First-principles data

formula  space group  system  method  calculated electronic band gap [eV]
CaSn2Sb2  P-3m1  -  r²SCAN  0.00
hexagonal lanthanum oxysulfide  -  +2.4% biaxial strain in the (0001) plane  GGA-PBE  3.09